DFT results

cubic Be<sub>4</sub>TeO<sub>7</sub> [F-43m] by HSE06 -> electronic permittivity 3.07, refractive index 1.75, birefringence 0.000, reflectance below the gap 0.075, electronic polarisability 10.6 Å³ per formula unit
Ba3CuPtO6 [C2/c] by r2SCAN (remark: without LO-TO splitting) -> highest zone-center phonon 589 cm⁻¹